According to RPBE, a single C adatom on clean TiN(100) (remark: not checked against measurements) has an atomic adsorption energy with respect to the isolated atom (negative means binding) of -5.094 eV. At the RPBE level, Mo/W₂N(001) (single adatom, clean surface, tetragonal β-Mo₂N structure type) (remark: the same calculation in r2SCAN+rVV10 missed its lab check on metal adatoms; the adatom is metastable, as it's lower once it enters or rearranges the surface; the surface is metastable, as it has a lower form) shows an atomic adsorption energy with respect to the isolated atom (negative means binding) of -3.818 eV. According to DFT (PBEsol), a single W adatom on Mo(110) with Co in a quarter of its top layer (remark: the same calculation in r2SCAN+rVV10 missed its lab check on metal adatoms; the added element's arrangement is assumed) has an atomic adsorption energy with respect to the isolated atom (negative means binding) of -7.786 eV. According to r²SCAN+rVV10, a single O adatom on Ti(0001) (remark: not checked against measurements) has an atomic adsorption energy with respect to the isolated atom (negative means binding) of -8.894 eV. At the r²SCAN+rVV10 level, one Cu ad-atom on Cu(100) covered by 1.0 ML of pseudomorphic Co (remark: this method missed its lab check on metal adatoms; the added element's arrangement is assumed) shows an atomic adsorption energy with respect to the isolated atom (negative means binding) of -3.657 eV. At the rev-vdW-DF2 level, a single F adatom on clean AlN(101̄0) (remark: not checked against measurements) shows an atomic adsorption energy with respect to the isolated atom (negative means binding) of -4.760 eV. According to DFT (PBEsol), one Mo atom coadsorbed with 0.25 monolayer of O on Rh(111) (remark: the same calculation in r2SCAN+rVV10 missed its lab check on metal adatoms; the adatom is metastable, as it's lower once it enters or rearranges the surface; the added element's arrangement is assumed) has an atomic adsorption energy with respect to the isolated atom (negative means binding) of -6.442 eV. According to RPBE, Cu/Zr(0001) (single adatom) (remark: the same calculation in r2SCAN+rVV10 missed its lab check on metal adatoms; the program warned about an electronic state; the slab's magnetism may be an artefact) has an atomic adsorption energy with respect to the isolated atom (negative means binding) of -3.085 eV.